Calculated properties

Crystal & Symmetry & System & Method & Computed VBM–CBM gap [eV] & observed \\
\hline
Sc2ZnGeO6 & R3 & +1.8% shear strain between [11-20] and [1-100] & DD-PBE0 & 5.8 & - \\
FrRbAg$_2$TeSe & C2/m & - & DFT-r2SCAN & 0.6 & - \\
LuMgNO & P4/mmm & under biaxial strain of +1% in the (110) plane & TASK & 1.8 & - \\
LuCo$_3$B$_2$ & P6/mmm & - & DFT-HSE06 & 0.0 & band gap = 0 eV (a metal, no gap) \\